Simulation summary

(11-20) Hf$_{2}$CSi surface (P6$_{3}$/mmc, no. 194), 8.1 Å thick by DFT-PBEsol (remark: doubtful) → DOS near E$_{F}$ (about ±0.2 eV) 0.562 states/eV per atom
PdLi$_{2}$Sb (F-43m, no. 216), neutral Li on the Sb site, pure-element reservoirs, 32-atom supercell by r²SCAN+D3(BJ) → energy of formation 1.87 eV
(100) Ga$_{2}$In$_{3}$AsSb$_{4}$ surface (Imm2, no. 44), 6.7 Å thick by DFT-HSE06 → E$_{vac}$ − E$_{CBM}$ 4.34 eV
Nb$_{3}$Hf$_{5}$CN$_{7}$ (Pm, no. 6), neutral Nb vacancy (site 2 of 3), pure-element reservoirs, 32-atom supercell by r²SCAN+SOC (remark: doubtful: it includes the strain energy of another functional's geometry) → energy of formation 1.60 eV